| compound | system | method | remark | result |
|---|---|---|---|---|
| reaction of adsorbed cyclo[C(CHC)CH(O)CHCCHCH] with adsorbed O to adsorbed cyclo[C(CHC)CH(O)CHCCCH] and OH on Ru(10-11) | - | harmonic transition-state theory on optB88-vdW//rev-vdW-DF2 | the same calculation in rev-vdW-DF2 missed its lab check on barriers | log10 of the forward rate coefficient in s⁻¹ per surface site at 200 °C, for unit coverages of the reactants -6.8; log10 of the forward rate coefficient in s⁻¹ per surface site at 300 °C, for unit coverages of the reactants -3.3; log10 of the forward rate coefficient in s⁻¹ per surface site at 400 °C, for unit coverages of the reactants -0.9; log10 k_b (s⁻¹ per site, unit coverages) at 300 °C 1.5 |
| loss of one H atom from adsorbed Si2H6 to the Mo(110) surface, leaving SiH3SiH2* and H*, at a (CH3)3CN precoverage of 1.7 per nm² | periodic surface cell of 1.75 square nanometres | harmonic transition-state theory on rev-vdW-DF2 | this method missed its lab check on clean surfaces' barriers; an adsorbed state may be short-lived; only a state on top of the layer, and a chemisorbed one may have been missed; it may split as it lands; the saddle is mainly another motion than the bond's breaking | log₁₀ of the forward rate constant k_f (s⁻¹) at 200 °C 11.2; log₁₀ of the forward rate constant k_f (s⁻¹) at 300 °C 11.3; log₁₀ of the forward rate constant k_f (s⁻¹) at 400 °C 11.3 |